- YAuOSe [P21]: HSE06 calculated smallest direct band-gap energy Eg,dir 2.76 eV, calculated electronic band gap Eg with SOC included 2.60 eV, calculated lowest direct bandgap including spin-orbit interaction 2.68 eV
- CsLiReBr6 [P-31c]: HSE06 calculated smallest direct band-gap energy Eg,dir 2.87 eV
- NH4YbP2O7 [P21/c]: HSE06 calculated smallest direct band-gap energy Eg,dir 4.95 eV
- Ba2CaSeO6 [Fm-3m]: GW (G0W0 from r2SCAN) calculated smallest direct band-gap energy Eg,dir 4.93 eV, quasiparticle weight at the valence band maximum 0.77, quasiparticle renormalization factor Z at the CBM 0.82, calculated electronic band gap Eg with SOC included 4.93 eV, calculated lowest direct bandgap including spin-orbit interaction 4.93 eV
- LiYAuGa [F-43m]: HSE06 calculated smallest direct band-gap energy Eg,dir 1.41 eV, calculated electronic band gap Eg with SOC included 0.46 eV, calculated lowest direct bandgap including spin-orbit interaction 1.36 eV
- LaAg3F6 [P21/c]: HSE06 calculated smallest direct band-gap energy Eg,dir 3.19 eV, calculated electronic band gap Eg with SOC included 3.08 eV
- Rb2Cd2Te2Se [C2/m]: HSE06 calculated smallest direct band-gap energy Eg,dir 2.22 eV, calculated electronic band gap Eg with SOC included 2.04 eV, calculated lowest direct bandgap including spin-orbit interaction 2.04 eV
- LiPuBr6 [C2/m]: HSE06 calculated smallest direct band-gap energy Eg,dir 1.38 eV
- SrNbSbO6 [P-31c]: r2SCAN calculated smallest direct band-gap energy Eg,dir 3.46 eV, calculated electronic band gap Eg with SOC included 3.35 eV
- Li2LaAlH8 [P-1]: HSE06 calculated smallest direct band-gap energy Eg,dir 2.81 eV, calculated electronic band gap Eg with SOC included 2.64 eV
- Ca2BiO4 [Fd-3m]: HSE06 calculated smallest direct band-gap energy Eg,dir 1.32 eV, calculated electronic band gap Eg with SOC included 1.03 eV
- K2LiNpS4 [P2/m]: HSE06 calculated smallest direct band-gap energy Eg,dir 1.72 eV